| compound | space group | system | theory | result | experimental value |
|---|---|---|---|---|---|
| AsGeSbSe$_{5}$ | P2$_{1}$/c, no. 14 | - | r²SCAN+rVV10 | magnetic moment 0.00 μ_B/atom | - |
| Y3FeNi | C2/m | (20-1) surface | r²SCAN | surface energy per unit area 0.93 J/m^2 | - |
| manganese(III) fluoride (MnF$_{3}$) | P2$_{1}$2$_{1}$2$_{1}$, no. 19 | - | r²SCAN+U+rVV10 | largest local moment 3.27 Bohr magnetons; μ$_{0M}$ 0.98 T; lowest energy among non-FM spin configurations, referenced to FM 3 meV per magnetic atom | MnF3 (monoclinic, C2/c): ordered moment = 4 μB (for Mn, 4.2 K) |
| Mg$_{3}$O$_{5}$Zr | Pca2$_{1}$, no. 29 | - | r²SCAN | magnetic moment 0.00 μ_B/atom | - |